Calculated properties

Compound, Case, Functional, Remark, Result
Mo(111): C2H4* → 2 CH2*, -, r2SCAN+rVV10//rev-vdW-DF2, not checked against measurements, reaction energy (each species adsorbed separately) 0.21 eV
CH2CH2OH(a) → CHCH2OH(a) + H(a) on the Ru(0001) facet, -, r2SCAN+rVV10//rev-vdW-DF2, not checked against measurements, reaction energy (each species adsorbed separately) -0.30 eV
SiHOH(a) → SiOH(a) + H(a) on the W(110) facet, -, r2SCAN+rVV10//rev-vdW-DF2, not checked against measurements, reaction energy (each species adsorbed separately) -0.48 eV
a-SiO2 slab with 4.1 surface OH per nm², "reaction O-H* + WCl5 → O-WCl4* + HCl at a full inhibitor layer of acetic acid (bound by AcOH + OH* → C2H3O2* + H2O; 3.4 per nm²), less one molecule per cell,, simulation cell cross-section 1.45 nm²", HSE06-D3(BJ)//r2SCAN+rVV10, not checked against measurements; one patch of a glass that a learned potential made; the slab has a lower form, reaction energy (from the separated reactants to the separated products) -0.22 eV